* Hf3Zr2S8Te2 (P-3m1, no. 164), Zr_Hf⁰ defect (site 2 of 2), relative to the pure elements, supercell of 45 atoms: HSE06+D3(BJ) (remark: doubtful: it includes the strain energy of another functional's geometry) formation energy 0.03 eV
* CaMg2AsSb (P3m1, no. 156), Ca_Mg⁰ defect (4-fold site), relative to the pure elements, supercell of 45 atoms: TM (remark: doubtful: it includes the strain energy of another functional's geometry) formation energy -0.21 eV
* ScPbIO6 (P312), neutral I interstitial, 27-atom cell, from the pure elements: SOGGA (remark: doubtful: it includes the strain energy of another functional's geometry) formation energy 2.64 eV
* Zr2Ni3Sn2 (R3m, no. 160), Vac_Zr⁰ defect (11-fold site), relative to the pure elements, supercell of 28 atoms: HSE (remark: doubtful: it includes the strain energy of another functional's geometry) formation energy 3.37 eV
* Ta2O5 (Cmmm, no. 65), Li_i⁰ defect, relative to the pure elements, supercell of 28 atoms: HSE (remark: doubtful: it includes the strain energy of another functional's geometry) formation energy -1.13 eV
* BaCa2Au2 (Cmc21, no. 36), Vac_Au⁰ defect (7-fold site), relative to the pure elements, supercell of 30 atoms: GGA-PBEsol formation energy 1.46 eV
* Fe3CoNi8 (Cmmm, no. 65), Co_Fe⁰ defect (next to 1 Co and 11 Ni), relative to the pure elements, supercell of 24 atoms: GGA-PBEsol formation energy 0.47 eV
* Ta5WCN5 (Pm, no. 6), Vac_Ta⁰ defect (site 5 of 5), relative to the pure elements, supercell of 24 atoms: WC (remark: doubtful: it includes the strain energy of another functional's geometry) formation energy 4.18 eV
* RuNiCuAl3 (P3m1, no. 156), Ni_Ru⁰ defect, relative to the pure elements, supercell of 36 atoms: GGA-PBEsol formation energy -0.25 eV
* ordered GaSe0.75S0.25 (Pmc21, no. 26), Vac_Ga⁰ defect (site 3 of 4), relative to the pure elements, supercell of 32 atoms: GAM (remark: doubtful: it includes the strain energy of another functional's geometry) formation energy 2.02 eV
* Ca2MnSbO6 (C2/m), neutral Mn-on-Ca antisite, 40-atom cell, from the pure elements: r2SCAN+rVV10 (remark: not the ground state) formation energy 3.57 eV
* ordered MoS1.75Te0.25 (P3m1, no. 156), Vac_S⁰ defect (site 3 of 7), relative to the pure elements, supercell of 36 atoms: r2SCAN+D3(BJ) formation energy 3.46 eV
* Sc2IrCu (P4/mmm), neutral Ir vacancy, 32-atom cell, from the pure elements: HSE (remark: doubtful: it includes the strain energy of another functional's geometry) formation energy 2.90 eV
* La3TlC (Pm-3m, no. 221), La_i⁰ defect, relative to the pure elements, supercell of 35 atoms: PET-OMAD-S (machine-learned potential) formation energy 0.74 eV
* Sn3Ge2 (I-4m2), neutral Ge-on-Sn antisite (site 2 of 3), 30-atom cell, Sn-rich: GGA-PBEsol formation energy -0.02 eV
* CsLiHgSe2 (C2/m, no. 12), Vac_Se⁰ defect, relative to the pure elements, supercell of 30 atoms: r²SCAN formation energy 1.67 eV
* Pd5CuSn2 (Pbam, no. 55), N_i⁰ defect, relative to the pure elements, supercell of 32 atoms: r²SCAN formation energy 3.10 eV
* SrAg4 (I4/mmm, no. 139), Vac_Ag⁰ defect (5-fold site), 25-atom simulation cell, Ag-rich chemical potentials: PET-OMAD-S (machine-learned potential) formation energy 0.62 eV
* La2AsSe (R-3m, no. 166), Vac_As⁰ defect, relative to the pure elements, supercell of 28 atoms: r²SCAN formation energy 4.50 eV
* MnC2N2S2 (P-1, no. 2), N_C⁰ defect, relative to the pure elements, supercell of 28 atoms: rev-vdW-DF2 formation energy 0.00 eV
* Hf3TiC2N2 (P4/mmm), neutral Ti vacancy, 32-atom cell, from the pure elements: GGA-PBEsol formation energy 4.15 eV
* Zr4C3Si (P63/mmc, no. 194), C_i⁰ defect, relative to the pure elements, supercell of 64 atoms: DFT-LDA (remark: doubtful: it includes the strain energy of another functional's geometry) formation energy 1.09 eV
* ordered Cu7In0.5Ga0.5 (P4/mmm, no. 123), Ga_Cu⁰ defect (site 2 of 5), relative to the pure elements, supercell of 32 atoms: PET-OMAD-S (machine-learned potential) formation energy -0.47 eV
* HfGeO4 (I41/amd, no. 141), Vac_O⁰ defect, relative to the pure elements, supercell of 36 atoms: r2SCAN+rVV10 formation energy 4.10 eV